Task: estimate the r2SCAN+rVV10 result for the reaction Ge-Se + HBr → Ge-Br + H-Se of one molecule with one Ge-Se bond in amorphous GeSe2 (at one 2.36 Å bond picked as typical, with the attacked Ge bonded to 4 Se, and the leaving Se to 2 Ge at an angle of 102° to the bond) (remark: this method missed its lab check on reaction energies; a learned potential made the glass).
Answer: free energy change of the reaction at 25 °C with every gaseous species at 1 bar 0.82 eV, free energy change of the reaction at 400 °C with every gaseous species at 1 bar 1.36 eV and free energy change of the reaction at 900 °C with every gaseous species at 1 bar 2.05 eV

Task: estimate the r2SCAN molecular dynamics result for the recoil ejection of GeH from the surface of Ge(100)-(2×1):H with one H per dimer Ge atom (GeH with 3 Ge-Ge bonds to the surface given 8.04 eV of translational energy straight out along the normal, its Ge starting 1.45 Å under the highest atom, single run in a 1.28 nm² cell at 0 K).
Answer: GeH displacement along the outward normal at t = 12.97 fs 0.58 Å, GeH displacement along the outward normal at t = 25.45 fs 1.08 Å, GeH displacement along the outward normal at t = 39.38 fs 1.54 Å, GeH displacement along the outward normal at t = 55.92 fs 2.01 Å, GeH displacement along the outward normal at t = 76 fs 2.52 Å and GeH displacement along the outward normal at t = 97.51 fs 3.02 Å

Q: What does LAK on r2SCAN geometries give for an O atom (bonded to 1 In, 1 Ga and 1 Zn; 2.39 Å from the defect) at an O vacancy with one H 3.4 Å away (charge -1; as H on metal; the missing O was bonded to 2 Ga and 2 Zn; the metals nearest to the vacant site are Zn at 1.3 Å, Zn at 1.6 Å, Ga at 2.3 Å, In at 2.8 Å and Ga at 3.2 Å) in InGaZnO$_{4}$ (amorphous, quench rate = 3 K/ps) (remark: such values missed their lab check; a learned potential made the glass; it may ionize in a larger cell; metals trap two of the electrons, and in HSE06 such forms are almost never as stable as charge +1)?
A: The electric quadrupole coupling constant C_Q of the O-17 nucleus is -3.67 MHz.

Task: estimate the PBEsol ΔSCF on r2SCAN geometries result for Mo$_\text{i}$ in GaN (gallium nitride) (charge +4, atom: N with 1 Mo at 1.75 Å and 3 Ga at 2.03 to 2.21 Å, 1.8 Å from the defect) (remark: such values missed their lab check).
Answer: change in nitrogen 1s binding energy from its perfect-crystal value 2.68 eV